Simulation summary

With LDA, we obtain for the tetragonal RbKCaH4 (100) surface (I4mm, no. 107) (t_film = 11.0 Å) an IP of 4.1 eV.
With r²SCAN, we obtain for the hexagonal AgAuAl2O4 (11-20) surface (P-6m2, no. 187) (t_film = 5.8 Å) an IP of 4.7 eV.
Calculations on a film with its surfaces parallel to the (11-20) planes of Sr2AsI (~9 Å thick, indexed on the ordered crystal's axes) with PBEsol yield an IP of 3.5 eV.
With r²SCAN, we obtain for the monoclinic In2AlAs2Sb (010) surface (Cm, no. 8) (t_film = 4.3 Å) an IP of 5.4 eV.
With r²SCAN+D4+SOC, we obtain for the monoclinic BaCuBSe3 (001) surface (C2/m, no. 12) (t_film = 7.1 Å) an IP of 4.4 eV.
Calculations on the cubic CdHfF6 (001) surface (Fm-3m, no. 225) (t_film = 8.4 Å) with rev-vdW-DF2 yield an IP of 10.1 eV.
With HSE06, we obtain for the rhombohedral HgZn4Se2Te3 (11-20) surface (R3m, no. 160) (t_film = 6.3 Å) an IP of 5.8 eV.
With LDA, we obtain for a 2D sheet of monoclinic RhSbSe4 (C2/m, no. 12) (N = 2 layers) an IP of 5.7 eV.